Calculated properties

- AlH2Cl(a) → AlH2(a) + Cl(a) on the Ru(0001) facet: harmonic transition-state theory on r²SCAN+rVV10//rev-vdW-DF2 (remark: the same calculation in rev-vdW-DF2 missed its lab check on barriers; the saddle is mainly another motion than the bond's breaking) log10(k1/s⁻¹), forward step, T = 200 °C 3.9, log10(k1/s⁻¹), forward step, T = 300 °C 5.3, log10(k1/s⁻¹), forward step, T = 400 °C 6.4, log10 of the backward rate constant in site⁻¹ s⁻¹ at 300 °C and unit coverages 8.7, log10 of the reactive sticking coefficient at 300 °C 0.0
- the reaction SiBr2N(CH3)2* → N(CH3)2* + SiBr2* on Si-terminated tetragonal MoSi2(112): harmonic transition-state theory on r²SCAN+rVV10//rev-vdW-DF2 (remark: the same calculation in rev-vdW-DF2 missed its lab check on barriers) log10(k1/s⁻¹), forward step, T = 200 °C 9.7, log10(k1/s⁻¹), forward step, T = 300 °C 10.3, log10(k1/s⁻¹), forward step, T = 400 °C 10.8, log10 of the backward rate constant in site⁻¹ s⁻¹ at 300 °C and unit coverages 9.8
- the reaction CH* → C* + H* on Mo(110): harmonic transition-state theory on RPBE//rev-vdW-DF2 log10(k1/s⁻¹), forward step, T = 200 °C 0.9, log10(k1/s⁻¹), forward step, T = 300 °C 3.0, log10(k1/s⁻¹), forward step, T = 400 °C 4.5, log10 of the backward rate constant in site⁻¹ s⁻¹ at 300 °C and unit coverages 3.9
- dissociation step EtC5H5(ad) → EtC5H4(ad) + H(ad) on the Rh(111) facet, EtCpH: 1-ethylcyclopentadiene: harmonic transition-state theory on r²SCAN+rVV10//rev-vdW-DF2 (remark: the same calculation in rev-vdW-DF2 missed its lab check on barriers; the slab's lower magnetic state isn't used) log10(k1/s⁻¹), forward step, T = 200 °C 11.5, log10(k1/s⁻¹), forward step, T = 300 °C 11.9, log10(k1/s⁻¹), forward step, T = 400 °C 12.1, log10 of the backward rate constant in site⁻¹ s⁻¹ at 300 °C and unit coverages 4.5, log10 of the reactive sticking coefficient at 300 °C 0.0
- the reaction Ti(CH3)Cl3* + SiH3* → Ti(CH3)Cl2* + SiH3Cl* on Si-terminated C49-TiSi2(021) (axes a < c < b): harmonic transition-state theory on rev-vdW-DF2 (remark: this method missed its lab check on barriers; the barrier may be too low, as DFT didn't follow the whole path; DFT didn't follow the whole path) 200 °C forward rate constant per site at unit coverages, log10(k/s⁻¹) -0.3, 300 °C forward rate constant per site at unit coverages, log10(k/s⁻¹) 1.6, 400 °C forward rate constant per site at unit coverages, log10(k/s⁻¹) 2.9
- SiHF2(a) → SiHF(a) + F(a) on the Ir(211) facet: harmonic transition-state theory on r²SCAN+rVV10//rev-vdW-DF2 (remark: the same calculation in rev-vdW-DF2 missed its lab check on barriers) log10(k1/s⁻¹), forward step, T = 200 °C 2.6, log10(k1/s⁻¹), forward step, T = 300 °C 4.3, log10(k1/s⁻¹), forward step, T = 400 °C 5.6, log10 of the backward rate constant in site⁻¹ s⁻¹ at 300 °C and unit coverages 6.8
- the reaction CH3CH* → CH3* + CH* on Al-terminated γ-TiAl(110): harmonic transition-state theory on rev-vdW-DF2 (remark: this method missed its lab check on barriers) log10(k1/s⁻¹), forward step, T = 200 °C -0.9, log10(k1/s⁻¹), forward step, T = 300 °C 1.6, log10(k1/s⁻¹), forward step, T = 400 °C 3.4, log10 of the backward rate constant in site⁻¹ s⁻¹ at 300 °C and unit coverages -0.5